Simulation summary

| Formula | Space group | System | Theory | ΔE vs. the undeformed cell [meV per atom] | Tension-positive uniaxial stress [GPa] |
|---|---|---|---|---|---|
| InGaS<sub>3</sub> | Cmc2<sub>1</sub>, No. 36 | uniaxial strain ε = -3% along [100] | MACE-MPA-0+D3(BJ) (machine-learned potential) | 6.192 | -3.068 |